Q: What does HSE give for Ge on the Al site next to Ti on the Al site in wurtzite aluminium nitride (charge +1, spin 1/2, about Cs symmetry, nucleus: Al with 4 N at 1.87 to 1.90 Å, 3.16 Å from the atom with the most spin, mean of 2 alike) (remark: the isotropic part lacks core polarization)?
A: The isotropic ²⁷Al hyperfine coupling a is 10.4 MHz and the axial ²⁷Al hyperfine coupling b (A∥ = a + 2b) is 0.95 MHz.

Task: estimate the DD-PBE0 on HSE06 geometries result for Ga on the Al site next to an O interstitial in α-aluminum(III) oxide (charge -1, spin 1/2, about C1 symmetry, nucleus: Al with 6 O at 1.84 to 2.04 Å, 2.73 Å from the atom with the most spin) (remark: this charge is never the stable one; the isotropic part lacks core polarization).
Answer: isotropic ²⁷Al hyperfine coupling a -12.0 MHz and axial ²⁷Al hyperfine coupling b (A∥ = a + 2b) 0.70 MHz